Al in place of one Si atom 4.2 Å below the Si-terminated MnP-type RhSi(011) surface (axes b < a < c) was studied in rev-vdW-DF2 (remark: this method missed its lab check on pure metals), where its substitution energy E_sub (Al on the Si site, elemental solid reference states) equals 0.22 eV.
Within r2SCAN+rVV10 on rescaled PBEsol geometries, the (112) surface of TiN [Fm-3m] (unreconstructed, vicinal to N-ended (111), second lowest-energy edge termination in PBEsol at midway chemical potentials, whose least coordinated atom is Ti with 3 neighbours, with 1.3 fewer N atoms per period than the crystal and its terraces would have) (remark: not checked against measurements; run without spin, though a magnetic state lies lower) is found to have a WF of 4.01 eV. When TiN (Fm-3m) is measured, the work function is 3.75 eV.
Within transition-state theory with Eckart tunneling on ωB97M-V//ωB97X-D3(BJ), the gas-phase addition reaction of MoOCl₄ with HCl giving Mo(OH)Cl₅ (remark: not checked against measurements; may be far slower at low pressure) is found to have a log10 of the high-pressure-limit rate constant (cm³ molecule⁻¹ s⁻¹) at 100 °C of -30.2, a log10 of the high-pressure-limit rate constant (cm³ molecule⁻¹ s⁻¹) at 200 °C of -26.6, a log10 of the high-pressure-limit rate constant (cm³ molecule⁻¹ s⁻¹) at 300 °C of -24.3 and a log10 of the high-pressure-limit rate constant (cm³ molecule⁻¹ s⁻¹) at 400 °C of -22.6.
Within scalar-relativistic ωB97M-V, an isolated neutral Na–P atom pair (collision: head-on, energy: CM frame, electronic state: lowest found) (remark: not checked against measurements) is found to have a distance of closest approach at 1 eV of 1.917 angstrom, a distance of closest approach at 3 eV of 1.735 angstrom, a distance of closest approach at 10 eV of 1.393 angstrom, a distance of closest approach at 30 eV of 1.072 angstrom, a distance of closest approach at 100 eV of 0.793 angstrom and a distance of closest approach at 300 eV of 0.586 angstrom.
Within r²SCAN, an O atom (bonded to 2 In and 1 Zn; 3.74 Å from the defect) at an O vacancy holding one H (charge -1; as H on metal; the missing O was bonded to 1 Ga and 3 Zn; nearest metals Ga at 1.7 Å, Zn at 1.8 Å, Zn at 2.1 Å, Ga at 3.7 Å and In at 3.7 Å) in low-density amorphous InGaZnO₄ (4.75 g/cm³) (remark: not checked against measurements; a learned potential made the glass; it may ionize in a larger cell; metals trap two of the electrons, and in HSE06 such forms are almost never as stable as charge +1; without the cell's charged background, about 0.2 eV higher per unit of positive charge; with the core hole its sign may differ) is found to have an initial-state ΔBE(O 1s) vs. the O mean in the defect-free film of -0.20 eV and an O 1s binding energy shift in the initial-state approximation, relative to the same atom without the defect of -0.27 eV.
Within r2SCAN+rVV10, polar orthorhombic (Pca21) ZrO2 with Sc on 6.25% of the cation sites, compensating vacancies on 1.56% of the O sites and uncompensated vacancies on 1.56% of the O sites (stress-free, one quasi-random Zr30Sc2O62 cell) is found to have a density of 5.862 g/cm3 and an effective polar phonon frequency of 304 cm^-1.
Within HSE06-D3(BJ)//r2SCAN+rVV10, the reaction F* + RuO4 → RuO4F* (bound by one of its O in the place of that F) on amorphous Al2O3 with 7.2 F per nm² (1.11 nm² cell) (remark: r2SCAN+rVV10 missed its lab check on barriers; one patch of a glass that a learned potential made; the slab has a lower form) is found to have a transition-state energy relative to the adsorbed state of 1.10 eV and a transition-state level, with the zero of energy at the separated reactants of 0.19 eV.
Within r2SCAN+rVV10, the reaction Si-O + H2O → Si-OH + H-O of one molecule with one Si-O bond in a-SiO₂ (attack on Si bonded to 4 O, cleaving one typical 1.63 Å bond to O that bridges 2 Si at 142°) (remark: a learned potential made the glass; rough, as the saddle's unstable mode wasn't resolved) is found to have a ΔZPE‡ relative to the separated gas molecule and glass host of 0.05 eV.
Within transition-state theory on r2SCAN+rVV10 (no better than guessing on published processes), the initial uptake of (1,3-cyclohexadiene)(p-cymene)ruthenium after the inhibitor (dimethylamino)trimethylsilane (100 Pa; a layer with a one-molecule gap in each cell wherever it stays) on clean Ru(0001) compared with amorphous SiO₂ with an OH density of 4.1 nm⁻² (gas-phase precursor at a pressure of 10 Pa) (remark: this method missed its lab check on sticking probabilities; first steps on ideal surfaces, not a film's selectivity; one patch of a glass that a learned potential made; the limits are for a further step that takes 1 s or no time; the slab has a lower form; this approach missed its lab check on selectivity; uptake on Ru(0001) may be too high; uptake on SiO2 is rough) is found to have a lower bound on log10 of the ratio of uptake rates, Ru(0001) to SiO₂, at 150 °C of 12.5, a lower bound on log10 of the ratio of uptake rates, Ru(0001) to SiO₂, at 250 °C of 11.4, an upper bound on log10 of the uptake-rate ratio, Ru(0001) to SiO₂, at 150 °C of 20.3 and an upper bound on log10 of the uptake-rate ratio, Ru(0001) to SiO₂, at 250 °C of 20.3.
Ti on the La site in A-type lanthanum sesquioxide (q = +1) was studied in r²SCAN (remark: such values missed their lab check), where its mean O 1s BE shift vs. defect-free bulk in the initial-state approximation (3 atoms 1.8 Å from the defect centre, lower-valued of 2 groups at this distance) equals 0.89 eV, its initial-state O 1s core-level shift (CLS, binding-energy scale) from pristine bulk for one atom in the shell 1.8 Å from the defect center, higher in value of the shell's 2 site classes equals 1.23 eV and its initial-state O 1s BE shift vs. the perfect crystal (avg. of 3 atoms, 3.5 Å from defect center) equals -0.20 eV.
Within LAK on r2SCAN geometries, an O atom (bonded to 3 In at 2.07 to 2.20 Å) in amorphous 2:1:1 indium-gallium-zinc oxide (melt-quench model no. 5, without defects) (remark: such values missed their lab check; a learned potential made the glass) is found to have a C_Q(¹⁷O) of 3.69 MHz.
Within DD-PBE0 on HSE06 geometries, a missing Si atom paired with B on the Si site in zincblende SiGe (an ordered alloy, charge 0, spin 1/2, about Cs symmetry, nucleus: Ge with 3 Si at 2.41 to 2.46 Å, 3.7 Å from the atom with the most spin, mean of 2 alike) is found to have a Voronoi spin population of the atom of 0.060 electrons.